Computed values

Q: What does HSE give for AgSc$_4$AlSe$_8$ (P-42m) (under uniaxial strain of +1.2% in the [100] direction)?
A: The length of lattice vector c is 11.40 Å, the density is 3.804 g/cm^3, the mean NN distance is 2.490 Å, the min. Ag–1NN distance is 2.677 Å, the largest Ag–ligand distance in the first coordination shell is 2.677 Å and the mean transverse normal strain is -0.491 %.

Task: estimate the r²SCAN result for LiTiPb$_2$O$_6$ (R3) (under uniaxial strain of -1.5% in the [1-100] direction).
Answer: length of lattice vector c 14.77 Å, density 7.477 g/cm^3, mean NN distance 2.011 Å, min. Pb–1NN distance 2.133 Å, largest Pb–ligand distance in the first coordination shell 2.363 Å and mean transverse normal strain 0.565 %

Q: What does GGA-PBEsol give for FeTi2Si2 (P4/mbm) (+0.5% biaxial strain in the (100) plane)?
A: The length of lattice vector c is 3.800 Å, the density is 5.046 g/cm^3, the mean NN distance is 2.390 Å, the min. Ti–1NN distance is 2.507 Å, the largest Ti–ligand distance in the first coordination shell is 3.165 Å and the strain perpendicular to the (100) plane is -0.438 %.

Q: What does HSE give for WInO$_4$ (P-3m1) (-1% isotropic strain within the (10-10) plane)?
A: The length of lattice vector c is 7.495 Å, the density is 5.359 g/cm^3, the mean NN distance is 1.897 Å, the min. W–1NN distance is 1.736 Å, the largest W–ligand distance in the first coordination shell is 1.792 Å and the strain perpendicular to the (10-10) plane is 0.662 %.